DFT results

amorphous mixed oxide of indium, gallium and zinc in the atomic proportions 1:1:4, O atom (bonded to 1 Ga and 3 Zn at 1.88 to 2.20 Å), sample 1, generated by quenching, no defect introduced by r²SCAN (remark: such values missed their lab check; a learned potential made the glass) -> electric quadrupole coupling constant C_Q of the O-17 nucleus -2.45 MHz, quadrupole asymmetry parameter η 0.34
amorphous InGaZnO4 cooled from the melt at 270 K/ps, O atom (neighbours Ga at 1.85 Å (which has 5 O), Zn at 1.99 Å (3 O), In at 2.10 Å (6 O); 2.76 Å from the defect) at an O vacancy holding one H (charge +1; as H on metal; the missing O was bonded to 2 In and 2 Zn; nearest metals Zn at 1.8 Å, Zn at 1.8 Å, In at 2.6 Å, In at 2.7 Å and Ga at 2.8 Å) by r²SCAN (remark: such values missed their lab check; a learned potential made the glass) -> electric quadrupole coupling constant C_Q of the O-17 nucleus 2.74 MHz, quadrupole asymmetry parameter η 0.79
amorphous mixed oxide of indium, gallium and zinc in the atomic proportions 1:1:2, O atom (bonded to 1 In, 1 Ga and 2 Zn at 1.87 to 2.17 Å), sample 4, generated by quenching, no defect introduced by LAK on r2SCAN geometries (remark: such values missed their lab check; a learned potential made the glass) -> electric quadrupole coupling constant C_Q of the O-17 nucleus 2.23 MHz
amorphous mixed oxide of indium, gallium and zinc in the atomic proportions 1:4:1, O atom (bonded to 2 Ga and 1 Zn; 3.02 Å from the defect) at an O vacancy holding one H (charge +1; as H on metal; the missing O was bonded to 3 Ga; nearest metals Ga at 1.8 Å, Ga at 2.3 Å, Ga at 2.8 Å, Ga at 3.0 Å and Ga at 3.1 Å) by HSE06 on r2SCAN geometries (remark: such values missed their lab check; a learned potential made the glass) -> electric quadrupole coupling constant C_Q of the O-17 nucleus 5.32 MHz
amorphous mixed oxide of indium, gallium and zinc in the atomic proportions 4:2:3, O atom (bonded to 1 In, 1 Ga and 1 Zn at 1.88 to 2.11 Å), sample 3, generated by quenching, no defect introduced by r²SCAN (remark: such values missed their lab check; a learned potential made the glass; the sign means little, as η is near 1) -> electric quadrupole coupling constant C_Q of the O-17 nucleus 4.07 MHz, quadrupole asymmetry parameter η 0.96
amorphous In-Zn oxide (In:Zn = 1:2), O atom (bonded to 3 In and 1 Zn; 4.00 Å from the defect) at interstitial H (charge -1; as a hydroxyl; nearest metals Zn at 2.5 Å, Zn at 2.5 Å, Zn at 2.6 Å, Zn at 2.6 Å and In at 2.7 Å) by r²SCAN (remark: such values missed their lab check; a learned potential made the glass; it may ionize in a larger cell; metals trap two of the electrons, and in HSE06 such forms are almost never as stable as charge +1; the sign means little, as η is near 1) -> electric quadrupole coupling constant C_Q of the O-17 nucleus -2.26 MHz, quadrupole asymmetry parameter η 0.91
indium gallium oxide (amorphous, 2 In per 1 Ga), O atom (bonded to 1 In and 2 Ga at 1.91 to 2.16 Å), sample 2, generated by quenching, no defect introduced by r2SCAN with semicore states (remark: such values missed their lab check; a learned potential made the glass) -> electric quadrupole coupling constant C_Q of the O-17 nucleus 3.93 MHz
gallium zinc oxide (amorphous, 1 Ga per 1 Zn), O atom (bonded to 1 Ga and 2 Zn; 3.78 Å from the defect) at an O vacancy (charge +2; the missing O was bonded to 1 Ga and 3 Zn; nearest metals Ga at 2.5 Å, Zn at 2.6 Å, Zn at 2.7 Å, Zn at 2.8 Å and Ga at 3.6 Å) by LAK on r2SCAN geometries (remark: such values missed their lab check; a learned potential made the glass; includes a lasting rearrangement of the glass) -> electric quadrupole coupling constant C_Q of the O-17 nucleus 4.63 MHz